crystal  space group  theory  optical dielectric constant  RI  linear birefringence  below-bandgap Fresnel reflectance  electronic polarizability α$_e$ [Å³ per formula unit]  expt.
Ag$_2$HPO$_4$ (silver hydrogen phosphate)  P3$_1$12, #151  HSE06  3.25  1.80  0.004  0.082  10.2  Ag2HPO4 (phase not stated): refractive index 1.7983 (single crystal, at 589 nm, along c, hexagonal, relative to air)